{"compound": "LuHfO3F", "space_group": "Pc", "method": "HSE06", "magnetization M [Bohr magnetons per atom]": 0.00}
{"compound": "D024 HfPd₃", "space_group": "P6₃/mmc, no. 194", "method": "PBE", "magnetization M [Bohr magnetons per atom]": 0.00}
{"compound": "lanthanum manganese oxide (LaMnO₃)", "space_group": "Pnma, no. 62", "method": "r2SCAN+rVV10", "magnetization M [Bohr magnetons per atom]": 0.80}
{"compound": "anti-K2NiF4-type Ca₄P₂O", "method": "r2SCANh", "magnetization M [Bohr magnetons per atom]": 0.00}